Compound	Space group	Case	Method	Result
triclinic ordered RbAsSe1.5S0.5	P1, no. 1	-	r²SCAN+rVV10	ΔHf -0.70 eV/atom
CuP15	P-1	-	r²SCAN+rVV10	bulk/shear modulus ratio 1.20; vl 4.74 km/s; S-wave velocity VS 2.98 km/s; average sound velocity 3.28 km/s; T_Debye 362 K; glass limit of κ_lat 0.82 W/(m K)
LT-Mg2NiH4	-	-	DFT (r2SCAN)	computed derivative of the smallest direct gap with respect to ln V -0.29 eV; incompressibility K 57.3 GPa
AgSn2Sb2	C2/m	121Sb Mössbauer spectrum	r²SCAN+rVV10	antimony isomer shift referenced to InSb -1.29 mm/s; Sb Mössbauer quadrupole coupling constant e²qQ -0.36 mm/s; principal component of the electric field gradient at the antimony site 0.83 ×10²¹ V/m²; ηQ(Sb) 0.87